We ran r²SCAN on Al2GeAs (P-4m2) and found that its transport spin polarisation Pt (negative for minority spin) is 0.00 %, its ħω_p (minimum over directions) is 1.50 eV, its largest plasma energy ħω_p along any direction is 5.09 eV, its resistivity–mean free path product is 24.2 10⁻¹⁶ Ω m², its ρ × λ (best axis) is 17.0 10⁻¹⁶ Ω m² and its ρ0λ along the worst transport axis is 149.6 10⁻¹⁶ Ω m².
When AcTa₂O₆ (P4/mmm) is calculated with r2SCAN+rVV10, the transport spin polarisation Pt (negative for minority spin) is 0.00 %, the √⟨v_F²⟩ is 3.92 10⁵ m/s, the ħω_p (minimum over directions) is 2.75 eV, the resistivity–mean free path product is 21.6 10⁻¹⁶ Ω m², the ρ × λ (best axis) is 19.0 10⁻¹⁶ Ω m² and the ρ0λ along the worst transport axis is 23.1 10⁻¹⁶ Ω m².
When ZrTi2 (P6/mmm) is calculated with r²SCAN, the transport spin polarisation Pt (negative for minority spin) is 0.00 %, the ħω_p (minimum over directions) is 2.61 eV, the largest plasma energy ħω_p along any direction is 2.68 eV, the resistivity–mean free path product is 19.8 10⁻¹⁶ Ω m², the ρ × λ (best axis) is 19.2 10⁻¹⁶ Ω m² and the ρ0λ along the worst transport axis is 20.0 10⁻¹⁶ Ω m².
We ran r²SCAN on Sn₃Te₄ (R3̄m) and found that its transport spin polarisation Pt (negative for minority spin) is 0.00 %, its ħω_p (minimum over directions) is 3.28 eV, its largest plasma energy ħω_p along any direction is 4.01 eV, its resistivity–mean free path product is 22.1 10⁻¹⁶ Ω m², its ρ × λ (best axis) is 17.1 10⁻¹⁶ Ω m² and its ρ0λ along the worst transport axis is 26.0 10⁻¹⁶ Ω m².
We ran r²SCAN on 4Hb-TaS2 (P63/mmc) and found that its transport spin polarisation Pt (negative for minority spin) is 0.00 %, its ħω_p (minimum over directions) is 1.10 eV, its largest plasma energy ħω_p along any direction is 4.25 eV, its resistivity–mean free path product is 17.1 10⁻¹⁶ Ω m², its ρ × λ (best axis) is 11.8 10⁻¹⁶ Ω m² and its ρ0λ along the worst transport axis is 172.8 10⁻¹⁶ Ω m².
We ran r2SCAN+rVV10 on Sc₃OsC₄ (Immm) and found that its transport spin polarisation Pt (negative for minority spin) is 0.00 %, its √⟨v_F²⟩ is 4.51 10⁵ m/s, its ħω_p (minimum over directions) is 1.94 eV, its resistivity–mean free path product is 18.2 10⁻¹⁶ Ω m², its ρ × λ (best axis) is 8.9 10⁻¹⁶ Ω m² and its ρ0λ along the worst transport axis is 55.7 10⁻¹⁶ Ω m².
We ran r²SCAN on In₄Te₃ (tetraindium tritelluride) (R3̄m) and found that its transport spin polarisation Pt (negative for minority spin) is 0.00 %, its ħω_p (minimum over directions) is 4.41 eV, its largest plasma energy ħω_p along any direction is 5.09 eV, its resistivity–mean free path product is 16.6 10⁻¹⁶ Ω m², its ρ × λ (best axis) is 15.5 10⁻¹⁶ Ω m² and its ρ0λ along the worst transport axis is 19.1 10⁻¹⁶ Ω m².
When PtSi₂ (Cmce) is calculated with r²SCAN, the transport spin polarisation Pt (negative for minority spin) is 0.00 %, the ħω_p (minimum over directions) is 3.96 eV, the largest plasma energy ħω_p along any direction is 5.16 eV, the resistivity–mean free path product is 20.2 10⁻¹⁶ Ω m², the ρ × λ (best axis) is 15.2 10⁻¹⁶ Ω m² and the ρ0λ along the worst transport axis is 27.4 10⁻¹⁶ Ω m².